compound & space group & experiment & functional & computed band gap with spin-orbit coupling [eV] \\
\hline
Hf2Ni7 & C2/m, no. 12 & - & DFT-r2SCAN & 0.00 \\
HfPd14Cu & P4/mmm, no. 123 & - & DFT-r2SCAN & 0.00 \\
BiAlSe2 & R-3m & - & DFT-HSE06 & 0.00 \\
VPd9Sb2 & P4/mmm & - & DFT-r2SCAN & 0.00 \\
Sc4ZrIr5 & P4/mmm & - & DFT-r2SCAN & 0.00 \\
BaAu5 & R32 & BaAu5 (P6/mmm): band gap = 0 eV (a metal, no gap) & DFT-r2SCAN & 0.00 \\
SnP2N4 & Cmm2, no. 35 & - & DFT-HSE06 & 3.80 \\
Hf5TiC5 & C2/m & - & DFT-r2SCAN & 0.00 \\
HfCo3Al2 & P4/mmm, no. 123 & - & DFT-r2SCAN & 0.00 \\
Mg2ZrIr & F-43m & - & DFT-r2SCAN & 0.00 \\
Na3CuSb3 & C2/m, no. 12 & - & r2SCAN+rVV10 & 0.00 \\
V2CoNiIr2Al2 & P-4m2, no. 115 & - & DFT-r2SCAN & 0.00 \\
Sr2PtSbN & P4/mmm, no. 123 & - & DFT-HSE06 & 0.00 \\
BaSn2Bi & Cm, no. 8 & - & DFT-HSE06 & 0.00 \\
Li4MnTiW2O12 & P1, no. 1 & - & r2SCAN+U & 2.00 \\
RhSnS4 & P2/m & - & r2SCAN+rVV10 & 0.00 \\